Calculated properties

compound; space group; expt.; method; remark; result
Cd3Mg5; Pmm2; -; DFT-PBEsol; -; V/N 21 A^3/atom
W2CrRbO8; P-3m1; -; DFT (r2SCAN); -; magnetization M 0.2 Bohr magnetons per atom
HfMg2GeO6; R3; -; SCAN; -; calculated energy band gap 4.9 eV
fcc Ag; -; -; DFT (LDA); doubtful; N(E) within ~0.2 eV of EF 0.264 states/eV per atom
L12 AlFe3; -; AlFe3 (phase not stated): ordered moment 1.46 μB (for Fe, Fe_A site, simple-cubic sublattice, neutron diffraction); DFT-PBEsol; -; "N(E) within ~0.2 eV of EF 0.588 states/eV per atom; mean magnitude of the group velocity on the Fermi surface 2.708 10⁵ m/s; spin polarisation of the electronic states near the Fermi level -16.15 %; largest local spin magnetic moment μ_spin 2.261 μ_B"
SnSi2; I-4m2; -; GW (G0W0@PBE); -; calculated energy band gap 0.7 eV
TiNb2C; P63/mmc; -; DFT-PBEsol; -; N(E) within ~0.2 eV of EF 1.182 states/eV per atom
Hf2Mo3N5; I4/mmm; -; MACE-MPA-0 (machine-learned potential); -; "C44 56.88 GPa; isotropic Poisson ratio (VRH) 0.355; longitudinal wave velocity of the polycrystalline aggregate 6.250 km/s; aggregate shear-wave velocity VS 2.964 km/s; Debye temperature ΘD from the average sound velocity 445.3 K"